{"formula": "Co₅Ni", "sg": "P6̄2m, No. 189", "case": "(101̄0) surface, 3.7 Å film", "xc": "BEEF-vdW", "calculated VBM–CBM gap [eV]": 0.00}
{"formula": "LiInSi₂O₆", "sg": "C2/c, No. 15", "case": "(001) surface, 5.1 Å film", "xc": "r2SCAN+D3(BJ)", "surface formation energy [J/m²]": 1.60}
{"formula": "LiBaOH", "sg": "P4/nmm, No. 129", "case": "Mg-on-Li substitution (Mg_{Li}), 1 in 8", "xc": "HSE06", "remark": "doubtful", "net spin magnetisation per cell [μ_B]": 0.000, "largest single-site spin moment (m_max) [μ_B]": 0.000}
{"formula": "TiIrGe", "sg": "P6̄m2, No. 187", "case": "Sb-on-Ge substitution (Sb_{Ge}), 1 in 12", "xc": "HISS", "DOS near E_F (about ±0.4 eV) [states/eV per atom]": 0.427}